amorphous InGaZnO4 (cooled at 270 K/ps), In atom (neighbours O at 2.06, 2.19, 2.27, 2.38 and 2.54 Å; H at 1.75 Å; nearest metal Zn at 3.09 Å; 1.75 Å from the defect) at interstitial H (charge -1; as H on metal; nearest metals In at 1.8 Å, Zn at 2.0 Å, Zn at 2.5 Å, Ga at 3.2 Å and Zn at 3.2 Å) / r²SCAN ΔSCF (remark: not checked against measurements; a learned potential made the glass; usually not the lowest form at this charge; includes a lasting rearrangement of the glass; without the cell's charged background, about 0.2 eV higher per unit of positive charge) / indium 3d core-level binding energy minus its mean value in the film without defects -0.04 eV